DFT results

Crystal; Symmetry; Theory; Remark; Energy measured from that of the R3m ordering with an unlike-pair fraction of 100% [meV/atom]
Bi₂SSeTe; P2₁/m; DFT-LDA; doubtful: it includes the strain energy of another functional's geometry; 4.752